Calculated properties

H at an interstitial site neighboring Ga-site Al (Hᵢ–Al_Ga) in wurtzite GaN (P6₃mc) (net spin moment: 1 μB for charge 0, 0 μB for charge -1) was studied in DFT (r2SCAN) (remark: one charge is never the lowest (negative U); the pair isn't bound at some charges; such values missed their lab check), where its emission FWHM at 0 K for hole capture in charge state -1 equals 0.43 eV.
Within DD-r²SCAN, a vacant Si site neighboring Si-site As (Va_Si–As_Si) in 4H-SiC (P6₃mc) (both on k sites of Si, spin moment 2 μB in charge state -1 and 1 μB in charge state -2) (remark: the spin is unsure; such values missed their lab check) is found to have a luminescence band width at 0 K for capture of an electron by the defect with charge -1 of 0.39 eV and an emission FWHM at 0 K for hole capture in charge state -2 of 0.38 eV.
Si-site Ge neighboring Si-site C (Ge_Si–C_Si) in β-Si₃N₄ (net spin moment: 1 μB for charge -1, 0 μB for charge -2) was studied in DD-r²SCAN (remark: such values missed their lab check), where its emission FWHM at 0 K for hole capture in charge state -2 equals 0.86 eV.
Within DFT (r2SCAN), N on O's site next to a vacancy of O in monoclinic HfO2 (P21/c) (on the O site with 4 Hf neighbours at a mean 2.20 Å and the O site with 3 Hf neighbours at a mean 2.08 Å, net spin 0 μB at charge +1 and 1 μB at charge 0) (remark: the host also self-traps holes; such values missed their lab check) is found to have an emission FWHM at 0 K for hole capture in charge state 0 of 0.49 eV.
Within DD-r²SCAN, substitutional Pt neighboring substitutional Al (Pt_Si–Al_Si) in diamond cubic Si (Fd-3m) (net spin moment: 1 μB for charge 0, 0 μB for charge -1) (remark: the spin is unsure; such values missed their lab check) is found to have a luminescence band width at 0 K for capture of an electron by the defect with charge 0 of 0.11 eV and an emission FWHM at 0 K for hole capture in charge state -1 of 0.10 eV.
O-site C (C_O) in HfZrO₄ (Pc) (on the O sublattice with 2 Hf and 2 Zr neighbours, average bond length 2.19 Å, total magnetization 1 μB for q = -1 and 0 μB for q = -2) was studied in HISS (remark: one charge is never the lowest (negative U); such values missed their lab check), where its luminescence band width at 0 K for capture of an electron by the defect with charge -1 equals 0.52 eV.
O-site N (N_O) in anatase TiO₂ (I4₁/amd) (spin-polarized, total moment 1 μB at charge state +2 and 0 μB at charge state +1, not the lowest-energy structure but a metastable one at charge state +2) was studied in DD-r²SCAN (remark: one charge is never the lowest (negative U); the host also self-traps holes; such values missed their lab check), where its emission FWHM at 0 K for hole capture in charge state +1 equals 0.58 eV.
Within hybrid DFT (HSE06), C on O's site next to interstitial Li in alpha-quartz SiO2 (P3221) (net spin 0 μB at charge +3 and 1 μB at charge +2) (remark: the same atoms are lower as another defect; one charge is never the lowest (negative U); the pair isn't bound at some charges; an unsure charge correction; such values missed their lab check) is found to have a luminescence band width at 0 K for capture of an electron by the defect with charge +3 of 0.77 eV.
Al-site Re (Re_Al) in wurtzite AlN (spin-polarized, total moment 1 μB at charge state -1 and 0 μB at charge state -2, not the lowest-energy structure but a metastable one at charge state -1) was studied in hybrid DFT (HSE06) (remark: such values missed their lab check), where its emission FWHM at 0 K for hole capture in charge state -2 equals 0.46 eV.